Relaxed structures from a DFT study of the reaction Si-O + HCl → Si-Cl + H-O of one molecule with one Si-O bond in amorphous La2Si2O7

They can include metastable forms, forms that only their symmetry keeps from distorting, and reference structures, such as a clean host or a free molecule. Many lattices were held, and may come from another functional. Learned potentials proposed many of the starting structures, and made any amorphous part.

A cell of the film after the reaction (1 Cl, 1 H, 20 La, 70 O and 20 Si atoms), relaxed in r2SCAN+rVV10:
112
Lattice="11.6534 -0.298 -0.0912 -0.302 11.5676 0.1782 -0.0929 0.1776 11.7196" pbc="T T T"
O 5.25 3.301 0.109
Si 3.135 10.827 0.227
Si 0.012 3.458 0.311
La 6.457 5.552 0.311
La 9.082 8.541 0.723
La 8.054 2.16 0.774
O 10.49 6.164 1.195
O 9.695 10.893 1.191
O 5.331 7.795 1.56
Si 5.194 3.147 1.716
La 2.991 7.323 1.68
O 3.779 11.061 1.708
H 4.992 0.831 1.79
Cl 2.991 2.342 1.856
O 0.169 3.889 1.875
O 5.636 1.533 2.084
O 6.754 3.625 2.134
O 4.501 4.568 2.276
O 7.477 6.581 2.325
O 11.019 1.213 2.432
O 7.519 9.191 2.352
Si 9.924 -0.025 2.516
O 9.327 3.17 2.693
Si 10.856 6.564 2.749
Si 6.525 7.919 2.655
O 8.416 0.532 2.762
Si 10.873 2.793 2.881
O 10.157 8.031 2.901
O 0.786 7.126 3.069
O 2.77 9.13 3.156
Si 3.103 10.711 3.166
O 1.622 11.386 3.298
O 3.188 6.205 3.726
La 7.989 4.774 3.798
O 10.394 5.46 3.8
O 10.175 10.555 3.836
Si 4.193 4.947 3.869
La 0.498 9.475 4.091
La 6.563 0.644 4.293
O 6.247 8.061 4.252
O 4.045 11.318 4.304
O -0.013 3.223 4.383
La 1.905 1.66 4.602
O 3.275 3.797 4.582
O 5.614 5.202 4.581
La 8.613 8.919 4.656
La 1.158 5.308 4.841
O 8.312 6.648 5.532
O 7.173 2.376 5.742
O 10.699 8.359 5.756
O 8.092 11.075 5.81
O 1.031 10.846 6.041
O 3.448 1.499 6.185
O 8.783 4.255 6.242
La 5.829 6.931 6.375
O 1.368 7.475 6.363
O 5.663 10.843 6.365
Si 9.163 5.811 6.616
O 10.815 5.909 6.586
O 3.511 5.975 6.609
O 1.422 3.861 6.661
O 3.757 8.577 6.772
O 0.448 1.42 6.904
Si 7.404 3.488 6.914
Si -0.181 7.712 6.877
Si 7.086 10.471 6.96
La 3.933 3.548 7.138
Si 2.838 7.331 7.143
La 3.472 10.949 7.069
La 9.576 1.253 7.163
O 6.225 4.534 7.158
O 7.41 8.914 7.223
Si 0.284 11.316 7.419
O 10.402 10.69 7.715
Si 0.81 2.851 7.755
O 8.72 6.196 8.11
O 8.081 2.836 8.225
O 11.012 2.905 8.288
O 7.43 11.405 8.261
O -0.202 8.255 8.364
O 1.348 10.973 8.597
O 2.003 2.503 8.747
O 2.601 7.225 8.802
O 4.807 1.933 8.859
O 5.211 7.088 8.886
La 9.209 8.458 9.031
O 4.845 10.765 9.188
O 3.694 4.806 9.288
Si 3.893 6.373 9.54
La 9.437 4.343 9.616
Si 8.004 -0.031 9.7
Si 5.241 0.658 9.695
O 9.363 0.796 9.732
La 1.144 9.147 10.144
O 6.755 0.794 10.4
O 10.21 6.715 10.41
O 7.728 10.049 10.478
La 3.172 2.948 10.637
La 5.533 8.803 10.568
O 10.643 9.515 10.684
La 11.3 0.298 11.025
O 4.173 0.614 10.964
O 4.033 6.708 11.13
O 7.432 7.554 11.069
O 7.924 4.273 11.243
O 0.006 5.042 11.191
O 0.993 2.608 11.463
Si 11.27 6.287 11.527
O 3.361 9.49 11.463
O 10.143 2.664 11.6
O 1.467 11.176 11.731
O 0.97 7.432 11.799

A cell of the film after the gas was taken out (20 La, 70 O and 20 Si atoms), relaxed in r2SCAN+rVV10:
110
Lattice="11.6534 -0.298 -0.0912 -0.302 11.5676 0.1782 -0.0929 0.1776 11.7196" pbc="T T T"
O 10.644 2.705 0.011
La 6.562 5.506 0.168
O 1.065 7.452 0.184
Si 3.107 10.783 0.155
O 5.064 3.081 0.253
O 1.482 2.325 0.451
La 8.319 2.137 0.682
La 9.144 8.722 0.713
Si 0.407 3.474 0.761
O 10.574 6.049 1.175
O 9.847 11.066 1.166
O 5.366 7.798 1.431
La 3.021 7.225 1.607
O 3.825 11.045 1.586
Si 5.205 3.18 1.856
O 6.792 3.612 1.996
O 4.333 4.558 2.234
O 7.444 6.498 2.215
O 7.522 9.15 2.346
O 0.313 3.838 2.375
Si 9.912 0.006 2.524
Si 6.533 7.857 2.562
O 8.378 0.539 2.67
O 10.997 1.233 2.744
O 9.296 3.175 2.732
Si 10.812 6.507 2.743
O 4.874 1.984 2.849
O 10.138 7.994 2.814
O 2.656 9.104 2.893
Si 3.197 10.634 3.032
Si 10.782 2.803 3.185
O 0.727 7.042 3.188
O 1.798 11.459 3.252
O 3.152 6.269 3.75
La 7.889 4.754 3.792
Si 4.039 4.934 3.832
O 10.263 5.444 3.803
O 10.111 10.485 3.771
La 0.499 9.501 3.938
La 6.357 0.708 4.166
O 6.234 7.891 4.162
O 4.198 10.845 4.263
La 1.923 1.67 4.501
O 2.987 3.857 4.501
O 5.44 4.998 4.627
La 8.58 8.918 4.641
O 11.316 2.878 4.712
La 1.071 5.313 4.948
O 7.198 2.482 5.564
O 8.28 6.678 5.593
O 10.747 8.383 5.623
O 8.108 11.094 5.712
O 3.634 1.477 5.886
O 1.038 10.872 5.901
O 8.84 4.27 6.163
La 5.813 6.936 6.332
O 1.377 7.505 6.412
O 10.83 5.961 6.535
O 5.746 11.156 6.498
La 9.703 1.378 6.596
Si 9.183 5.808 6.609
O 3.512 5.962 6.573
O 0.697 1.448 6.849
Si 7.476 3.481 6.826
Si -0.198 7.784 6.825
O 3.815 8.529 6.769
La 4.119 3.548 6.903
La 3.512 10.897 6.909
O 1.677 3.827 7.042
Si 7.172 10.627 6.978
O 6.335 4.554 7.145
Si 2.855 7.309 7.145
O 7.373 9.03 7.225
Si 0.35 11.341 7.319
O 10.438 10.892 7.573
Si 0.792 2.78 7.877
O 10.895 2.917 7.97
O 8.051 -0.055 8.071
O 8.169 2.722 8.052
O 8.785 6.108 8.138
O 11.312 8.043 8.206
O 1.407 10.881 8.461
O 4.553 1.862 8.69
O 2.645 7.174 8.801
O 5.269 7.049 8.859
La 9.077 8.38 9.061
O 4.806 10.711 9.088
O 3.782 4.732 9.174
O 1.29 2.246 9.317
La 9.565 4.176 9.535
Si 3.953 6.3 9.487
Si 5.102 0.626 9.553
Si 7.98 0.117 9.714
La 1.07 9.123 10.087
O 6.598 0.88 10.207
O 9.177 1.041 10.254
O 10.648 6.234 10.299
La 5.53 8.827 10.52
O 7.635 10.162 10.464
La 3.148 2.976 10.595
O 10.54 9.503 10.6
O 4.018 0.588 10.802
La 11.466 0.495 10.896
O 7.62 7.566 10.959
O 7.944 4.156 11.115
O 4.099 6.58 11.085
O 3.36 9.462 11.339
Si -0.124 6.458 11.717
O 1.415 11.08 11.705
O 0.78 5.063 11.781

A cell of the film with the gas or its products, at a minimum along the reaction's path (1 Cl, 1 H, 20 La, 70 O and 20 Si atoms), relaxed in r2SCAN+rVV10:
112
Lattice="11.6534 -0.298 -0.0912 -0.302 11.5676 0.1782 -0.0929 0.1776 11.7196" pbc="T T T"
O 10.602 2.784 -0.03
La 6.485 5.587 0.121
O 1.103 7.489 0.115
O 4.82 3.488 0.289
Si 3.109 10.912 0.251
O 1.406 2.354 0.522
La 8.282 2.131 0.668
La 9.154 8.707 0.748
Si 0.346 3.528 0.772
O 10.651 6.115 1.185
O 9.962 10.968 1.237
O 5.428 7.997 1.319
La 3.075 7.397 1.529
O 6.158 1.487 1.628
Si 5.441 2.933 1.657
O 3.79 11.02 1.715
O 6.709 3.956 1.896
O 7.511 6.685 2.14
O 0.204 3.94 2.374
O 3.697 5.434 2.373
O 7.581 9.292 2.368
Si 6.558 8.006 2.486
Si 10.063 -0.008 2.557
O 11.057 1.307 2.624
O 9.208 3.24 2.637
O 8.559 0.541 2.736
Si 10.917 6.549 2.751
O 10.289 8.063 2.821
O 4.481 2.959 2.992
Si 10.671 2.833 3.11
O 2.848 9.062 3.219
Si 3.241 10.64 3.189
O 0.841 6.975 3.256
O 1.797 11.395 3.339
Si 4.066 4.485 3.614
La 7.829 4.893 3.746
O 10.25 5.534 3.806
La 6.547 0.76 3.891
O 10.243 10.601 3.934
O 6.169 8.001 4.062
La 0.592 9.451 4.088
O 4.254 11.115 4.349
La 1.744 1.697 4.463
O 2.739 4.08 4.515
O 5.308 5.03 4.486
La 8.631 8.934 4.644
O 11.086 2.836 4.683
O 7.531 2.685 5.139
La 0.733 5.216 5.106
O 8.103 6.684 5.599
O 10.699 8.397 5.641
O 7.765 11.079 5.665
O 1.016 10.906 5.949
O 3.153 1.619 6.024
La 5.617 7.221 6.218
O 8.778 4.332 6.329
La 9.639 1.274 6.426
O 1.162 7.357 6.404
O 3.432 6.077 6.506
Si 7.357 3.49 6.566
O 3.395 8.654 6.553
Cl 5.841 1.316 6.674
Si 8.939 5.893 6.729
O 10.587 6.038 6.682
O 0.535 1.519 6.844
Si 11.315 7.507 6.801
La 3.917 3.66 6.927
O 6.187 4.492 6.936
O 5.688 9.852 6.875
La 3.513 10.969 6.906
Si 7.193 10.334 7.025
O 1.395 3.967 7.124
Si 2.661 7.359 7.084
O 8.017 8.932 7.147
Si 0.288 11.413 7.317
O 10.359 10.905 7.448
Si 0.565 2.826 7.904
O 10.63 2.851 7.931
O 7.926 2.709 7.952
O 7.692 11.37 8.239
O 8.552 6.167 8.259
O 11.314 8.124 8.251
H 7.234 2.286 8.499
O 1.303 11.035 8.515
O 5.162 7.233 8.714
O 2.541 7.3 8.748
O 4.265 2.112 8.921
O 3.689 4.903 9.137
La 9.087 8.376 9.168
O 4.51 10.918 9.166
O 1.073 2.368 9.362
Si 3.887 6.471 9.403
Si 4.925 0.824 9.621
La 9.523 4.265 9.558
Si 7.891 0.134 9.684
O 6.543 1.078 9.938
La 1.097 9.272 10.095
O 9.091 1.059 10.222
O 10.611 6.271 10.318
La 5.461 8.949 10.489
La 2.96 3.206 10.629
O 10.56 9.603 10.642
O 7.484 10.263 10.58
La 11.428 0.53 10.916
O 7.575 7.632 10.944
O 4.07 0.775 11.035
O 7.837 4.137 10.999
O 4.081 6.796 10.988
O 3.34 9.593 11.395
O 0.773 5.079 11.737
Si -0.09 6.499 11.693
O 1.422 11.205 11.75

A cell of the film after the reaction (1 Cl, 1 H, 20 La, 70 O and 20 Si atoms), relaxed in r2SCAN+rVV10:
112
Lattice="11.6534 -0.298 -0.0912 -0.302 11.5676 0.1782 -0.0929 0.1776 11.7196" pbc="T T T"
La 6.477 5.575 0.13
O 1.094 7.503 0.127
O 4.84 3.466 0.246
Si 3.106 10.916 0.252
O 1.41 2.369 0.513
La 8.278 2.132 0.665
Si 0.344 3.537 0.767
La 9.159 8.696 0.75
O 10.64 6.125 1.188
O 9.964 10.953 1.237
O 5.425 8.001 1.326
La 3.071 7.392 1.534
O 6.158 1.469 1.618
Si 5.42 2.906 1.631
O 3.791 11.022 1.713
O 6.676 3.937 1.908
O 7.495 6.664 2.147
O 0.188 3.945 2.369
O 3.74 5.439 2.37
O 7.586 9.271 2.381
Si 6.554 7.992 2.495
Si 10.062 -0.013 2.551
O 11.044 1.312 2.599
O 9.189 3.24 2.637
O 8.556 0.528 2.732
Si 10.907 6.546 2.758
O 10.286 8.063 2.833
O 4.405 2.916 2.925
Si 10.655 2.833 3.1
O 2.853 9.059 3.219
Si 3.249 10.637 3.189
O 0.833 6.968 3.26
O 1.804 11.39 3.342
Si 4.049 4.44 3.588
La 7.792 4.882 3.763
O 10.237 5.529 3.809
La 6.551 0.766 3.891
O 10.252 10.608 3.935
O 6.161 7.976 4.071
La 0.599 9.45 4.09
O 4.268 11.108 4.345
La 1.738 1.7 4.447
O 2.704 4.082 4.481
O 5.3 4.88 4.499
La 8.641 8.935 4.642
O 11.071 2.823 4.673
La 0.707 5.208 5.106
O 7.566 2.669 5.163
O 8.104 6.688 5.602
O 10.708 8.399 5.646
O 7.773 11.081 5.664
O 1.018 10.91 5.949
O 3.166 1.637 5.992
O 8.789 4.337 6.346
La 5.644 7.32 6.277
La 9.646 1.284 6.421
O 1.169 7.345 6.407
O 3.477 6.111 6.503
Si 7.375 3.486 6.584
O 3.382 8.683 6.578
Cl 5.849 1.321 6.674
Si 8.939 5.901 6.734
O 10.588 6.042 6.688
O 0.539 1.523 6.842
Si 11.324 7.507 6.805
La 3.945 3.689 6.883
O 5.683 9.866 6.855
La 3.504 10.998 6.911
O 6.21 4.489 6.959
Si 7.19 10.344 7.021
O 1.411 3.97 7.123
Si 2.668 7.366 7.086
O 7.987 8.924 7.145
Si 0.287 11.416 7.316
O 10.358 10.905 7.444
Si 0.573 2.831 7.899
O 10.64 2.866 7.923
O 7.943 2.701 7.967
O 7.691 11.363 8.243
O 8.552 6.185 8.262
O 11.319 8.128 8.252
H 7.247 2.283 8.514
O 1.302 11.043 8.515
O 2.544 7.295 8.75
O 5.167 7.263 8.739
O 4.257 2.1 8.903
O 3.719 4.911 9.123
La 9.089 8.391 9.169
O 4.518 10.912 9.166
O 1.07 2.367 9.359
Si 3.894 6.478 9.408
Si 4.925 0.822 9.616
La 9.527 4.277 9.558
Si 7.891 0.134 9.688
O 6.543 1.08 9.938
La 1.101 9.275 10.095
O 9.092 1.059 10.224
O 10.607 6.286 10.322
La 5.466 8.954 10.526
La 2.961 3.211 10.601
O 10.561 9.606 10.637
O 7.487 10.265 10.588
La 11.428 0.535 10.919
O 4.068 0.774 11.03
O 7.843 4.143 11.005
O 4.075 6.79 10.998
O 7.578 7.634 10.956
O 3.332 9.594 11.4
O 10.509 2.969 11.681
O 0.767 5.095 11.741
Si -0.097 6.512 11.699
O 1.42 11.211 11.751

A cell of the film with the gas or its products, at a minimum along the reaction's path (1 Cl, 1 H, 20 La, 70 O and 20 Si atoms), relaxed in r2SCAN+rVV10:
112
Lattice="11.8146 0.2902 0.0813 0.3112 12.132 0.1225 0.0809 0.1179 11.0929" pbc="T T T"
O 6.562 8.182 0.131
O 7.216 2.402 0.244
O 3.953 8.555 0.242
La 8.519 6.806 0.464
Si 5.172 7.409 0.469
La 3.657 3.42 0.637
O 10.989 11.125 0.711
O 11.361 1.86 0.79
O 10.035 8.712 0.816
Si 3.57 10.011 0.984
O 1.23 3.6 1.066
O 4.935 10.8 1.311
La 0.568 5.785 1.385
O 7.936 11.691 1.413
O 7.37 4.872 1.474
Si 7.069 3.28 1.651
O 5.562 2.808 2.05
O 3.234 5.23 2.087
O 5.148 7.161 2.094
La 0.78 11.874 2.091
O 2.76 9.72 2.4
La 5.867 0.38 2.571
O 1.327 7.48 2.562
La 9.577 10.367 2.646
O 8.329 7.543 2.729
Cl 2.76 1.627 2.8
O 8.138 2.821 2.806
O 10.147 0.292 3.048
Si 4.268 6.07 2.965
O 10.652 5.723 3.125
Si 1.509 8.896 3.229
O 11.975 10.079 3.232
O 6.893 9.795 3.312
O 5.384 5.1 3.739
H 0.388 2.801 3.812
La 7.951 5.367 3.811
Si 7.587 8.449 3.846
O 3.675 6.982 4.132
La 4.71 9.114 4.297
O 4.511 11.582 4.28
Si 2.844 0.238 4.412
O 1.771 11.64 4.382
O 6.964 0.566 4.551
La 9.569 1.809 4.594
O 11.802 2.594 4.622
Si 10.961 5.707 4.714
O 6.642 7.516 4.716
O 8.9 9.075 4.726
O 2.075 8.88 4.76
O 4.513 3.07 5.109
O 0.664 5.062 5.098
Si 5.277 4.511 5.269
O 10.832 7.277 5.335
O 9.737 4.795 5.35
O 2.859 1.168 5.728
O 6.819 4.313 5.74
Si 9.746 8.337 5.897
La 2.313 6.724 6.016
Si 6.679 0.565 6.129
Si 4.045 2.128 6.332
O 4.397 5.378 6.295
La 0.928 10.327 6.299
O 4.817 9.377 6.573
O 10.965 12.246 6.63
O 5.291 1.172 6.727
O 8.011 1.25 6.752
La 0.819 3.321 6.792
O 8.74 7.448 6.806
O 10.431 9.443 6.833
O 6.906 11.127 6.837
O 10.461 2.61 7.081
O 1.197 8.246 7.388
O 3.35 2.78 7.603
La 8.476 3.881 7.579
Si 5.84 10.045 7.589
Si 11.043 1.211 7.686
O 0.805 1.154 7.817
O 1.288 5.396 7.878
O 2.334 10.807 8.022
La 9.174 11.259 7.951
Si 7.891 7.59 8.208
O 6.995 8.979 8.169
O 10.42 5.152 8.319
O 7.181 6.17 8.4
O 3.326 6.842 8.476
La 5.098 5.16 8.585
La 11.234 7.423 8.571
O 6.511 3.213 8.888
O 5.21 10.743 8.91
La 2.953 0.503 8.993
O 10.264 0.652 8.978
Si 2.216 5.827 9.155
La 2.371 9.01 9.329
O 8.994 7.834 9.361
O 7.301 0.658 9.57
O 0.165 3.362 9.773
Si 10.544 4.465 9.8
O 3.004 4.59 9.798
O 11.68 9.511 9.776
O 9.335 3.415 9.89
Si 6.444 1.994 9.957
O 1.291 6.72 10.155
O 9.212 10.58 10.155
O 4.926 1.653 10.403
O 2.079 1.734 10.759
O 5.087 6.163 10.765
La 6.83 10.642 10.766
O 10.57 5.679 10.896
Si 10.587 9.987 10.852
La 9.337 1.151 11.087
Si 0.767 2.606 11.109
O 2.641 10.871 11.068

A cell of the film after the reaction (1 Cl, 1 H, 20 La, 70 O and 20 Si atoms), relaxed in r2SCAN+rVV10:
112
Lattice="11.8146 0.2902 0.0813 0.3112 12.132 0.1225 0.0809 0.1179 11.0929" pbc="T T T"
O 6.555 8.201 0.132
O 7.222 2.396 0.246
O 3.94 8.559 0.256
La 8.51 6.812 0.455
Si 5.168 7.422 0.47
La 3.653 3.41 0.634
O 11.002 11.121 0.736
O 11.359 1.862 0.789
O 10.047 8.705 0.813
Si 3.559 10.027 0.979
O 1.227 3.596 1.078
O 4.93 10.798 1.33
La 0.567 5.787 1.379
O 7.928 11.69 1.418
O 7.367 4.874 1.462
Si 7.068 3.283 1.647
O 5.562 2.807 2.045
O 3.239 5.23 2.077
O 5.154 7.161 2.093
La 0.732 11.92 2.18
O 2.719 9.761 2.384
O 1.307 7.51 2.533
La 5.865 0.382 2.581
La 9.563 10.349 2.643
O 8.322 7.551 2.72
Cl 2.789 1.598 2.794
O 8.132 2.836 2.812
Si 4.274 6.065 2.958
O 10.104 0.291 3.063
O 10.647 5.735 3.123
Si 1.493 8.914 3.227
O 6.894 9.8 3.328
O 11.954 10.094 3.291
O 5.391 5.099 3.733
H 0.347 2.822 3.771
La 7.962 5.367 3.797
Si 7.582 8.445 3.85
O 3.668 6.973 4.122
La 4.701 9.111 4.289
O 4.523 11.58 4.313
Si 2.858 0.24 4.436
O 1.783 11.644 4.419
O 6.962 0.588 4.561
La 9.541 1.82 4.609
O 11.801 2.546 4.553
Si 10.965 5.699 4.71
O 6.636 7.508 4.713
O 2.085 8.876 4.749
O 8.903 9.055 4.727
O 4.541 3.071 5.115
O 0.671 5.041 5.074
Si 5.294 4.519 5.267
O 9.747 4.777 5.339
O 10.842 7.262 5.35
O 2.864 1.198 5.731
O 6.837 4.324 5.735
Si 9.746 8.321 5.901
La 2.316 6.715 6.01
Si 6.68 0.566 6.139
Si 4.062 2.141 6.342
O 4.412 5.385 6.29
La 0.916 10.309 6.294
O 4.822 9.37 6.564
O 10.963 12.242 6.629
O 5.293 1.17 6.745
O 8.014 1.249 6.763
La 0.845 3.297 6.76
O 8.739 7.428 6.804
O 10.423 9.429 6.84
O 6.911 11.125 6.835
O 10.473 2.613 7.069
O 1.196 8.233 7.381
O 3.362 2.802 7.606
La 8.48 3.885 7.587
Si 5.843 10.039 7.58
Si 11.045 1.211 7.68
O 0.809 1.152 7.809
O 1.288 5.373 7.865
O 2.333 10.798 8.007
La 9.179 11.252 7.961
Si 7.894 7.586 8.206
O 6.999 8.973 8.158
O 10.403 5.161 8.333
O 7.188 6.166 8.416
O 3.318 6.831 8.464
La 5.097 5.162 8.588
La 11.234 7.422 8.573
O 6.509 3.212 8.893
O 5.211 10.735 8.902
La 2.95 0.489 8.998
O 10.267 0.657 8.975
Si 2.21 5.814 9.144
La 2.379 9.006 9.32
O 8.997 7.846 9.357
O 7.307 0.658 9.566
O 0.165 3.371 9.78
Si 10.54 4.465 9.808
O 3.006 4.591 9.802
O 11.685 9.521 9.773
O 9.338 3.406 9.89
Si 6.448 1.99 9.959
O 1.282 6.709 10.141
O 9.221 10.594 10.174
O 4.934 1.635 10.407
O 2.084 1.749 10.751
O 5.088 6.183 10.755
La 6.821 10.657 10.768
O 10.56 5.675 10.91
Si 10.6 9.992 10.862
O 2.673 10.884 11.022
La 9.341 1.141 11.084
Si 0.767 2.609 11.111

A cell of the film after the gas was taken out (20 La, 70 O and 20 Si atoms), relaxed in r2SCAN+rVV10:
110
Lattice="11.8146 0.2902 0.0813 0.3112 12.132 0.1225 0.0809 0.1179 11.0929" pbc="T T T"
O 7.138 2.494 0.245
O 4.016 8.613 0.326
O 6.642 8.311 0.417
La 8.565 6.853 0.578
Si 5.248 7.498 0.595
O 10.969 11.169 0.731
O 11.198 1.853 0.813
O 10.074 8.728 0.854
La 3.427 3.035 0.965
O 1.086 3.516 1.107
Si 3.574 10.044 1.055
La 0.609 5.747 1.432
O 4.899 10.898 1.374
O 7.822 11.769 1.532
O 7.34 4.887 1.594
Si 7.01 3.292 1.697
La 0.923 11.913 1.951
O 5.52 2.775 2.121
O 3.2 5.144 2.125
O 5.09 7.115 2.19
O 1.376 7.523 2.518
O 2.82 9.753 2.5
O 2.87 1.16 2.57
La 5.707 0.422 2.687
La 9.625 10.401 2.687
O 8.057 2.738 2.828
O 8.305 7.732 2.833
Si 4.214 5.982 3.023
O 10.096 0.316 3.131
O 10.639 5.755 3.082
Si 1.505 8.92 3.229
O 12.007 10.133 3.191
O 6.663 9.869 3.483
O 5.326 5.048 3.839
La 7.846 5.488 3.895
Si 7.509 8.585 3.957
Si 2.305 1.074 4.11
O 3.62 6.889 4.211
O 1.551 11.983 4.289
La 4.6 8.987 4.374
O 6.906 0.451 4.649
La 9.295 1.698 4.576
O 1.718 2.418 4.749
Si 10.888 5.768 4.686
O 6.602 7.559 4.786
O 2.054 8.898 4.772
O 8.786 9.258 4.851
O 3.612 0.583 5.054
O 4.718 2.885 5.116
O 0.549 5.165 5.19
O 10.674 7.362 5.179
O 9.669 4.832 5.293
Si 5.26 4.394 5.362
O 6.831 4.337 5.786
Si 9.708 8.414 5.908
Si 4.127 1.754 6.099
La 2.285 6.681 6.129
Si 6.713 0.418 6.25
La 1.044 10.466 6.268
O 4.309 5.16 6.409
O 4.774 9.424 6.596
O 10.938 12.182 6.595
O 8.06 1.125 6.785
O 10.497 2.602 6.827
La 0.975 3.286 6.751
O 8.737 7.522 6.85
O 10.511 9.435 6.841
O 5.361 1.034 6.88
O 6.973 10.986 6.964
O 3.158 2.238 7.273
O 1.222 8.26 7.425
Si 10.989 1.229 7.576
La 8.485 3.87 7.576
O 0.756 1.068 7.731
Si 5.814 9.967 7.678
O 1.318 5.348 7.982
La 9.269 11.166 8
O 2.375 10.787 8.069
O 10.38 5.184 8.325
Si 7.888 7.529 8.254
O 6.838 8.796 8.26
O 7.277 6.056 8.377
O 3.332 6.804 8.568
La 11.245 7.422 8.614
La 5.144 5.188 8.759
O 10.167 0.779 8.896
O 6.47 3.192 8.855
La 2.923 0.494 8.999
O 5.178 10.686 8.982
Si 2.242 5.766 9.271
O 8.966 7.83 9.421
La 2.379 8.982 9.37
O 7.212 0.682 9.643
Si 10.501 4.493 9.802
O 11.632 9.559 9.767
O 9.284 3.45 9.885
O 11.912 3.631 9.852
O 3.042 4.544 9.95
Si 6.364 2.035 9.983
O 1.3 6.71 10.221
O 9.184 10.626 10.242
O 4.837 1.708 10.429
O 1.874 1.596 10.803
O 5.284 6.347 10.753
O 10.565 5.699 10.905
Si 10.581 10.017 10.893
La 6.798 10.713 10.852
La 9.242 1.167 11.079
Si 0.614 2.566 11.117
O 2.581 10.835 11.16

A cell of the film with the gas or its products, at a minimum along the reaction's path (1 Cl, 1 H, 20 La, 70 O and 20 Si atoms), relaxed in r2SCAN+rVV10:
112
Lattice="11.6534 -0.298 -0.0912 -0.302 11.5676 0.1782 -0.0929 0.1776 11.7196" pbc="T T T"
La 6.467 5.518 0.081
O 1.013 7.458 0.148
Si 3.001 10.81 0.22
Si 0.05 3.543 0.53
O 4.774 3.676 0.536
La 8.179 2.027 0.653
La 9.178 8.577 0.727
O 9.879 10.921 1.101
O 10.556 6.095 1.165
O 5.327 7.932 1.428
La 2.994 7.466 1.532
O 6.039 1.48 1.718
O 3.64 10.897 1.696
Si 5.524 2.994 1.791
O 6.92 3.888 1.768
Cl 2.726 2.272 1.991
H 2.985 4.467 2.064
O 0.093 3.851 2.154
O 7.417 6.622 2.225
O 7.563 9.217 2.255
Si 10.002 -0.096 2.451
O 3.451 5.216 2.512
Si 6.515 7.983 2.542
O 11.014 1.197 2.557
O 8.474 0.39 2.674
Si 10.888 6.474 2.728
O 9.178 3.058 2.827
O 10.231 7.959 2.876
Si 10.72 2.727 3.057
O 0.83 6.931 3.165
Si 3.066 10.62 3.183
O 2.802 9.01 3.291
O 1.56 11.235 3.345
O 5.056 3.219 3.361
La 7.873 4.81 3.697
O 10.285 5.419 3.777
O 10.216 10.458 3.772
Si 4.202 4.534 3.869
La 6.477 0.652 4.006
O 6.202 8.188 4.134
La 0.494 9.359 4.163
O 3.978 11.292 4.315
O 5.284 5.574 4.393
La 1.782 1.556 4.566
O 11.337 2.804 4.563
La 8.552 8.973 4.6
O 2.959 4.006 4.755
La 0.837 5.19 5.018
O 7.245 2.375 5.456
O 8.164 6.695 5.488
O 8.061 11.101 5.734
O 10.566 8.388 5.764
O 8.692 4.295 6.135
O 0.935 10.856 6.08
O 3.313 1.582 6.17
La 5.691 7.027 6.264
O 1.223 7.486 6.38
O 5.648 11.07 6.395
Si 8.994 5.842 6.575
O 10.655 5.945 6.582
O 3.413 6.04 6.587
La 9.538 1.377 6.698
Si 7.307 3.437 6.692
O 3.609 8.636 6.732
O 6.069 4.437 6.848
Si 11.324 7.445 6.799
O 0.475 1.494 6.865
O 1.242 4.018 6.953
Si 7.066 10.611 6.953
La 3.452 11.026 7.022
Si 2.718 7.373 7.13
O 7.294 9.029 7.223
La 3.764 3.586 7.254
Si 0.211 11.403 7.442
O 10.31 10.918 7.751
Si 0.68 2.832 7.883
O 7.981 2.747 7.977
O 7.848 -0.016 8.053
O 8.527 6.173 8.071
O 10.826 2.71 8.346
O 11.286 8.005 8.267
O 1.225 11.057 8.655
O 2.512 7.258 8.789
O 4.606 2.001 8.912
O 5.142 7.11 8.861
O 1.795 2.464 8.951
La 9.006 8.375 9.058
O 4.683 10.813 9.163
O 3.61 4.842 9.372
La 9.29 4.218 9.522
Si 3.815 6.425 9.534
Si 7.883 0.09 9.704
Si 5.04 0.696 9.706
La 1.063 9.125 10.068
O 9.082 1.022 10.205
O 10.46 6.328 10.306
O 6.55 0.809 10.356
O 7.618 10.123 10.387
La 5.502 8.878 10.553
O 10.511 9.445 10.586
La 11.298 0.27 10.667
La 2.99 3.013 10.834
O 7.558 4.037 10.87
O 7.573 7.578 10.922
O 3.967 0.652 10.972
O 3.966 6.814 11.107
O 3.288 9.507 11.36
O 0.764 2.488 11.621
O 0.654 5.082 11.625
Si -0.211 6.491 11.646
O 10.091 3.287 11.662
O 1.323 11.085 11.723
